DFT results

Formula & Space group & Method & Remark & Result \\
\hline
AgHg$_{2}$InS$_{4}$ & I-42m & PET-MAD-S 1.6 (machine-learned potential) & - & elastic stiffness constant C$_{44}$ 17.18 GPa; polycrystalline Poisson's ratio ν (Hill average) 0.404; aggregate compressional wave velocity V$_{P}$ 3.354 km/s; speed of sound (shear waves, polycrystal) 1.349 km/s; θ$_{D}$ from the mean sound velocity 154.9 K \\
BCoMg & P4/nmm & PET-OMat-S (machine-learned potential) & - & elastic stiffness constant C$_{44}$ 72.53 GPa; polycrystalline Poisson's ratio ν (Hill average) 0.207; aggregate compressional wave velocity V$_{P}$ 6.733 km/s; speed of sound (shear waves, polycrystal) 4.094 km/s; θ$_{D}$ from the mean sound velocity 593.1 K \\
Hg$_{5}$Te$_{7}$Zn$_{2}$ & I-4m2 & DFT-PBEsol & - & elastic stiffness constant C$_{44}$ 22.75 GPa; polycrystalline Poisson's ratio ν (Hill average) 0.338; aggregate compressional wave velocity V$_{P}$ 2.971 km/s; speed of sound (shear waves, polycrystal) 1.469 km/s; θ$_{D}$ from the mean sound velocity 153.8 K \\
InAl4PAs4 & R3m & PET-OMat-S+D3(BJ) (machine-learned potential) & - & elastic stiffness constant C$_{44}$ 31.62 GPa; polycrystalline Poisson's ratio ν (Hill average) 0.281; Vickers hardness predicted by an empirical model 5.502 GPa; aggregate compressional wave velocity V$_{P}$ 5.502 km/s; speed of sound (shear waves, polycrystal) 3.038 km/s; θ$_{D}$ from the mean sound velocity 353.0 K \\
WV2C2 & R-3m & SevenNet-l3i5 (machine-learned potential) & - & elastic stiffness constant C$_{44}$ 61.41 GPa; polycrystalline Poisson's ratio ν (Hill average) 0.387; aggregate compressional wave velocity V$_{P}$ 5.343 km/s; speed of sound (shear waves, polycrystal) 2.293 km/s; θ$_{D}$ from the mean sound velocity 345.8 K \\
Cs2InCl5 & I4mm & PET-OMAD-S (machine-learned potential) & - & elastic stiffness constant C$_{44}$ 4.78 GPa; polycrystalline Poisson's ratio ν (Hill average) 0.313; aggregate compressional wave velocity V$_{P}$ 2.190 km/s; speed of sound (shear waves, polycrystal) 1.143 km/s; θ$_{D}$ from the mean sound velocity 116.2 K \\
Cu$_{2}$GaS$_{4}$Tl & I-42m & MACE-MPA-0 (machine-learned potential) & - & elastic stiffness constant C$_{44}$ 32.54 GPa; polycrystalline Poisson's ratio ν (Hill average) 0.330; aggregate compressional wave velocity V$_{P}$ 4.210 km/s; speed of sound (shear waves, polycrystal) 2.120 km/s; θ$_{D}$ from the mean sound velocity 256.8 K \\
AgPtZn$_{6}$ & P-6m2 & PET-OMAD-S (machine-learned potential) & - & elastic stiffness constant C$_{44}$ 40.47 GPa; polycrystalline Poisson's ratio ν (Hill average) 0.359; aggregate compressional wave velocity V$_{P}$ 4.182 km/s; speed of sound (shear waves, polycrystal) 1.960 km/s; θ$_{D}$ from the mean sound velocity 272.3 K \\
VRhGa & I4mm & MACE-MPA-0 (machine-learned potential) & - & elastic stiffness constant C$_{44}$ 93.74 GPa; polycrystalline Poisson's ratio ν (Hill average) 0.291; aggregate compressional wave velocity V$_{P}$ 5.357 km/s; speed of sound (shear waves, polycrystal) 2.907 km/s; θ$_{D}$ from the mean sound velocity 400.6 K \\
AgHf$_{4}$Rh & P4/mmm & PET-MAD-S 1.6 (machine-learned potential) & - & elastic stiffness constant C$_{44}$ 76.38 GPa; polycrystalline Poisson's ratio ν (Hill average) 0.318; aggregate compressional wave velocity V$_{P}$ 3.781 km/s; speed of sound (shear waves, polycrystal) 1.955 km/s; θ$_{D}$ from the mean sound velocity 241.7 K \\
Fe$_{3}$OPd & Pm-3m & DFT-PBEsol & - & elastic stiffness constant C$_{44}$ 80.81 GPa; highest spin moment of any atom 2.416 μB; polycrystalline Poisson's ratio ν (Hill average) 0.321; aggregate compressional wave velocity V$_{P}$ 6.041 km/s; speed of sound (shear waves, polycrystal) 3.105 km/s; θ$_{D}$ from the mean sound velocity 463.9 K \\
ordered AlAs$_{0.4}$Sb$_{0.6}$ & I-4m2 & PET-OMAD-S (machine-learned potential) & - & elastic stiffness constant C$_{44}$ 39.13 GPa; polycrystalline Poisson's ratio ν (Hill average) 0.272; Vickers hardness predicted by an empirical model 4.496 GPa; aggregate compressional wave velocity V$_{P}$ 4.834 km/s; speed of sound (shear waves, polycrystal) 2.704 km/s; θ$_{D}$ from the mean sound velocity 300.5 K \\
AsAu$_{5}$Mg & P4/mmm & MACE-MPA-0 (machine-learned potential) & - & elastic stiffness constant C$_{44}$ 18.62 GPa; polycrystalline Poisson's ratio ν (Hill average) 0.417; aggregate compressional wave velocity V$_{P}$ 2.897 km/s; speed of sound (shear waves, polycrystal) 1.094 km/s; θ$_{D}$ from the mean sound velocity 137.9 K \\
ordered Ti$_{2}$Ga$_{0.5}$Al$_{0.5}$N & P-6m2 & PET-MAD-S 1.6 (machine-learned potential) & - & elastic stiffness constant C$_{44}$ 136.0 GPa; polycrystalline Poisson's ratio ν (Hill average) 0.170; aggregate compressional wave velocity V$_{P}$ 7.691 km/s; speed of sound (shear waves, polycrystal) 4.848 km/s; θ$_{D}$ from the mean sound velocity 674.8 K \\
CaCoGe$_{2}$Ru & I-4m2 & PET-OMat-S (machine-learned potential) & - & elastic stiffness constant C$_{44}$ 51.69 GPa; polycrystalline Poisson's ratio ν (Hill average) 0.267; aggregate compressional wave velocity V$_{P}$ 5.095 km/s; speed of sound (shear waves, polycrystal) 2.871 km/s; θ$_{D}$ from the mean sound velocity 366.0 K \\
CaHgAsCl & R-3m & PET-OMAD-S+D3(BJ) (machine-learned potential) & - & elastic stiffness constant C$_{44}$ 15.38 GPa; polycrystalline Poisson's ratio ν (Hill average) 0.343 \\
AsIn$_{3}$Sb$_{2}$ & P3m1 & PET-OMAD-S (machine-learned potential) & - & elastic stiffness constant C$_{44}$ 19.05 GPa; polycrystalline Poisson's ratio ν (Hill average) 0.294; Vickers hardness predicted by an empirical model 3.217 GPa; aggregate compressional wave velocity V$_{P}$ 3.596 km/s; speed of sound (shear waves, polycrystal) 1.941 km/s; θ$_{D}$ from the mean sound velocity 202.2 K \\
Hf3FeRh2 & P4/mmm & SevenNet-0 (machine-learned potential) & doubtful: it relaxed to a cell whose proportions differ from the given one's by over 8% & elastic stiffness constant C$_{44}$ 31.54 GPa; polycrystalline Poisson's ratio ν (Hill average) 0.432; aggregate compressional wave velocity V$_{P}$ 3.808 km/s; speed of sound (shear waves, polycrystal) 1.316 km/s; θ$_{D}$ from the mean sound velocity 174.1 K \\
CdInGaSiO6 & R3 & MACE-MPA-0 (machine-learned potential) & - & elastic stiffness constant C$_{44}$ 54.72 GPa; highest Gamma-point phonon wavenumber of the calculated cell 686.4 cm^-1; mixing enthalpy with respect to R3 CdIn$_{2}$SiO$_{6}$ and R3 CdGa$_{2}$SiO$_{6}$ -19.11 meV atom⁻¹; polycrystalline Poisson's ratio ν (Hill average) 0.323; aggregate compressional wave velocity V$_{P}$ 6.434 km/s; speed of sound (shear waves, polycrystal) 3.289 km/s \\
CdMgTe$_{3}$Zn & R3m & SevenNet-l3i5+D3(BJ) (machine-learned potential) & - & elastic stiffness constant C$_{44}$ 10.98 GPa; polycrystalline Poisson's ratio ν (Hill average) 0.361; aggregate compressional wave velocity V$_{P}$ 3.421 km/s; speed of sound (shear waves, polycrystal) 1.595 km/s; θ$_{D}$ from the mean sound velocity 168.4 K \\
Ag2AlBS4 & I-4 & PET-OMat-S (machine-learned potential) & - & elastic stiffness constant C$_{44}$ 19.66 GPa; polycrystalline Poisson's ratio ν (Hill average) 0.372; aggregate compressional wave velocity V$_{P}$ 4.974 km/s; speed of sound (shear waves, polycrystal) 2.244 km/s; θ$_{D}$ from the mean sound velocity 282.7 K \\
CuGe$_{2}$LaRh & I-4m2 & PET-OMat-S (machine-learned potential) & - & elastic stiffness constant C$_{44}$ 50.37 GPa; polycrystalline Poisson's ratio ν (Hill average) 0.318; aggregate compressional wave velocity V$_{P}$ 4.387 km/s; speed of sound (shear waves, polycrystal) 2.267 km/s; θ$_{D}$ from the mean sound velocity 284.1 K \\
ordered Hg$_{0.5}$Cd$_{0.5}$S$_{0.5}$Se$_{0.5}$ & P6$_{3}$mc & Stillinger-Weber (force field) & - & elastic stiffness constant C$_{44}$ 25.11 GPa; polycrystalline Poisson's ratio ν (Hill average) 0.297; aggregate compressional wave velocity V$_{P}$ 3.801 km/s; speed of sound (shear waves, polycrystal) 2.042 km/s; θ$_{D}$ from the mean sound velocity 228.1 K \\
NiSi$_{4}$Zr & R-3m & PET-OMat-S (machine-learned potential) & - & elastic stiffness constant C$_{44}$ 75.46 GPa; polycrystalline Poisson's ratio ν (Hill average) 0.279; aggregate compressional wave velocity V$_{P}$ 6.703 km/s; speed of sound (shear waves, polycrystal) 3.713 km/s; θ$_{D}$ from the mean sound velocity 489.9 K \\